Computed values

formula & symmetry & system & theory & remark & result & experimental value \\
\hline
CrTaO4 & I41md & (110) surface, 4.7 Å film & PBEsol & - & largest spin moment on one atom 2.252 μB & - \\
In$_5$AlAs$_6$ & #1 & Sn-for-In substitution (site 2 of 5), 1 in every 10 substituted & PBE & doubtful & substitution energy 0.63 eV & - \\
zinc blende magnesium selenide (110) surface & - & film thickness 6.3 Å & rSCAN & - & computed band gap 3.08 eV & bulk MgSe (zinc blende, F-43m): band gap 4.05 eV (300 K) \\
CsNaAu$_2$ (110) surface & #123 & film thickness 5.6 Å & PBEsol & - & computed smallest direct gap 0.745 eV & - \\
thallium arsenic selenide & #160 & neutral vacancy on the Se sublattice, 28-atom supercell & r2SCAN & - & mean outward shift of the defect site's first shell of neighbours -0.145 Å; largest shift of a host atom 0.462 Å & - \\
FeNi$_3$B$_2$ (110) surface & #42 & film thickness 3.6 Å & PBE & - & surface energy 2.20 J/m2 & - \\
InAl$_2$N$_3$ (110) surface & #36 & film thickness 4.9 Å & PW91 & doubtful: it includes the strain energy of another functional's geometry & surface energy 1.99 J/m2 & - \\
Bi4SeS5 & Pm & - & PBE+D3(BJ) & - & energy of formation -0.47 eV/atom & - \\
In$_2$SeS & #164 & 2D form, 2-layer slab & vdW-DF-cx & - & computed band gap 1.18 eV & - \\
beta-NaFeO2-type zinc germanium dinitride (010) surface & - & film thickness 6.5 Å & PBE & - & surface energy 1.53 J/m2 & - \\
Zr$_2$AlN$_3$ (001) surface & #139 & film thickness 20.0 Å & r2SCAN & - & computed band gap 0.00 eV & - \\
boron nitride & #187 & 2D form, 4-layer slab & LDA & doubtful & ionization energy 6.14 eV & - \\
KCNS (010) surface & #57 & film thickness 13.1 Å & PBEsol & - & ionization energy 5.96 eV & - \\
WGeSi & #8 & Bi-for-Ge substitution (next to 1 Ge, 4 Si and 5 W), 16.7% Bi doping & PBE & - & lattice constant a 12.96 Å; lattice constant b 3.323 Å; lattice constant c 8.241 Å; mean distance from the doped site to its 10 nearest neighbours 2.829 Å; change in volume per atom 4.723 % & - \\
HfSn$_3$S$_8$ & #8 & neutral vacancy on the S sublattice (site 8 of 8), 24-atom supercell & PBE+D3(BJ) & - & computed gap between filled and empty levels 0.000 eV & - \\
PdNi & #12 & - & MEAM (force field) & - & volume 13.1 Å³/atom & - \\
Ag2Se & Cmcm & (100) surface, 4.5 Å film & LAK & doubtful: it includes the strain energy of another functional's geometry & surface energy 0.20 J/m2 & - \\
SnSi$_5$C$_2$ & #8 & - & PBE & - & shortest distance between two atoms 1.907 Å & - \\
hcp ruthenium metal (0001) surface & #194 & film thickness 6.4 Å & AM05 & doubtful: the result may have an error that comes from the set-up or the analysis & density of states within about 0.2 eV of the Fermi level 1.331 states/eV per atom & - \\
Cs2RbTaO8 & I-42m & F substituting for O (7-fold site), 1 in 16 & PBE & doubtful & net spin moment of the cell 0.000 μB; largest spin moment on one atom 0.000 μB & - \\
Al2SeS & R3m & sheet, 1 layer & PBEsol+D3 & - & computed smallest direct gap 2.640 eV & - \\
CSi$_7$ & #38 & P-for-C substitution, 1 in every 4 substituted & PBEsol & - & substitution energy -1.97 eV & - \\
Ti$_3$CN$_2$ & #139 & - & PET-MAD-S 1.6 (machine-learned potential) & - & volume 9.8 Å³/atom & - \\
GeBiSbSe4 & R3m & - & LDA & - & energy of formation -0.24 eV/atom & - \\
Ni$_2$In$_3$ (0001) surface & #164 & film thickness 15.8 Å & r2SCAN & - & density of states within about 0.2 eV of the Fermi level 0.315 states/eV per atom & - \\
CaBe2Ge2 & P4/nmm & neutral Be-on-Ge antisite (4-fold site), 30-atom cell & PBE & - & mean outward shift of the defect site's first shell of neighbours -0.060 Å; largest shift of a host atom 0.182 Å & - \\
Mg$_5$CdSeTe$_5$ & #8 & - & HSE06@PBE & - & computed band gap 2.75 eV & - \\
Ga$_4$Se$_3$S & #156 & Zn-for-Ga substitution (site 3 of 4), 1 in every 16 substituted & LDA & doubtful & net spin moment of the cell 0.000 μB; largest spin moment on one atom 0.000 μB & - \\
SrInAl$_2$Sb & #156 & - & PBEsol & - & volume 27.5 Å³/atom & - \\
InAl$_3$As$_3$P & #8 & - & PBEsol & - & mean distance from P to its 4 nearest neighbours 2.425 Å; mean distance from As to its 4 nearest neighbours 2.496 Å & - \\
ZrTiGe$_2$Si$_2$ (110) surface & #22 & film thickness 6.5 Å & r²SCAN+rVV10 & doubtful: it includes the strain energy of another functional's geometry & surface energy 1.93 J/m2 & - \\
TaNbC$_2$ & #166 & - & PBE & - & density of states within about 0.2 eV of the Fermi level 0.331 states/eV per atom; mean Fermi velocity 7.387 10⁵ m/s & - \\